Computed values

r2SCAN run on FeSi-type osmium monosilicide (P2₁3, cubic) finished: lowest Γ-point phonon frequency excluding acoustic modes (imaginary reported as negative) = 125.0 cm^-1
PBE run on Na4MgTe2Cl2 (I4/mmm), -2.25% uniaxial strain along [110] finished: lowest Γ-point phonon frequency excluding acoustic modes (imaginary reported as negative) = -45.77 cm^-1
revPBE+D3(BJ)-ATM run on B1 lanthanum monoantimonide, +1.5% biaxial strain in the (001) plane, other dimensions held finished: lowest Γ-point phonon frequency excluding acoustic modes (imaginary reported as negative) = 116.2 cm^-1
LDA run on BP (boron monophosphide) (P6̄m2, hexagonal), -2% biaxial strain in the (0001) plane finished: lowest Γ-point phonon frequency excluding acoustic modes (imaginary reported as negative) = 40.85 cm^-1
PBE run on IrBr3, sheet finished: lowest Γ-point phonon frequency excluding acoustic modes (imaginary reported as negative) = 75.03 cm^-1
PBEsol run on Pt₃Li (Pm3̄m, cubic) finished: lowest Γ-point phonon frequency excluding acoustic modes (imaginary reported as negative) = 120.3 cm^-1
LDA run on B4 zinc monoxide, +4.5% shear strain between [11-20] and [0001] finished: lowest Γ-point phonon frequency excluding acoustic modes (imaginary reported as negative) = 93.80 cm^-1
r2SCAN+SOC run on Li2AuSn (F-43m), at 5 GPa finished: lowest Γ-point phonon frequency excluding acoustic modes (imaginary reported as negative) = 133.8 cm^-1
r2SCAN run on dhcp copper, +1.5% uniaxial strain along [11-20] finished: lowest Γ-point phonon frequency excluding acoustic modes (imaginary reported as negative) = 78.58 cm^-1
LDA run on cubic calcium titanium trioxide (Pm3̄m, cubic), at 6 GPa finished: lowest Γ-point phonon frequency excluding acoustic modes (imaginary reported as negative) = -137.7 cm^-1
r2SCAN run on AlB2-type ThAl₂, +2.4% uniaxial strain along [0001], other dimensions held finished: lowest Γ-point phonon frequency excluding acoustic modes (imaginary reported as negative) = 134.2 cm^-1
MACE-MPA-0 (machine-learned potential) run on Pd₂AlSi₂ (P3̄m1, trigonal) finished: lowest Γ-point phonon frequency excluding acoustic modes (imaginary reported as negative) = 57.12 cm^-1
SevenNet-0 (machine-learned potential) run on cubic spinel manganomanganic oxide (Fd3̄m, cubic) finished: lowest Γ-point phonon frequency excluding acoustic modes (imaginary reported as negative) = -271.3 cm^-1
PBE+D3(BJ) run on monoclinic indium(II) selenide, +0.75% biaxial strain in the (010) plane finished: lowest Γ-point phonon frequency excluding acoustic modes (imaginary reported as negative) = 51.81 cm^-1
PET-OMat-S (machine-learned potential) run on CoCuGa₂ (Pmn2₁, orthorhombic) finished: lowest Γ-point phonon frequency excluding acoustic modes (imaginary reported as negative) = 82.20 cm^-1
PET-MAD-S 1.6 (machine-learned potential) run on Hf2CSi (Pmm2) finished: lowest Γ-point phonon frequency excluding acoustic modes (imaginary reported as negative) = 10.17 cm^-1
GFN1-xTB (tight binding) run on SiGe (P-6m2), -1% biaxial strain in the (10-10) plane finished: lowest Γ-point phonon frequency excluding acoustic modes (imaginary reported as negative) = 59.63 cm^-1
PBEsol run on orthorhombic sodium metatantalate (Pnma, orthorhombic), at 4 GPa finished: lowest Γ-point phonon frequency excluding acoustic modes (imaginary reported as negative) = 63.78 cm^-1, orientationally averaged electronic relative permittivity ε_r,∞ = 5.327, mean long-wavelength refractive index = 2.308
PET-MAD-S 1.6 (machine-learned potential) run on PdSi (P213), on the lattice of CoSi finished: lowest Γ-point phonon frequency excluding acoustic modes (imaginary reported as negative) = 182.5 cm^-1
SevenNet-0 (machine-learned potential) run on MgZnSi2O6 (R3) finished: lowest Γ-point phonon frequency excluding acoustic modes (imaginary reported as negative) = 145.5 cm^-1
MACE-MPA-0 (machine-learned potential) run on KTaO₃ (potassium metatantalate) (Pm3̄m, cubic), +0.8% biaxial strain in the (111) plane finished: lowest Γ-point phonon frequency excluding acoustic modes (imaginary reported as negative) = -81.12 cm^-1
PET-OMat-S (machine-learned potential) run on Co₂PtNi₉ (P4/mmm, tetragonal) finished: lowest Γ-point phonon frequency excluding acoustic modes (imaginary reported as negative) = 93.33 cm^-1
EAM (force field) run on Mg3PdCo8 (P-4m2) finished: lowest Γ-point phonon frequency excluding acoustic modes (imaginary reported as negative) = 93.56 cm^-1
SevenNet-l3i5 (machine-learned potential) run on K₄PbP₂ (R3̄m, rhombohedral) finished: lowest Γ-point phonon frequency excluding acoustic modes (imaginary reported as negative) = -55.57 cm^-1